DFT results

Q: What does r2SCAN meta-GGA give for NdScSb (space group I4/mmm)?
A: The V/N is 27.6 Å³ per atom.

Q: What does r2SCAN meta-GGA give for thortveitite-type Cd2As2O7 (space group C2/m)?
A: The bulk modulus is 105 GPa.

Task: estimate the r²SCAN+rVV10 result for a (0001) slab of Ca2AsI (space group R-3m, no. 166) (remark: may be polar).
Answer: surface energy σ 0.93 J m⁻²

Q: What does r2SCAN meta-GGA give for NbNa2F6 (space group P42/mnm, no. 136)?
A: The formation enthalpy is -3.21 eV atom⁻¹.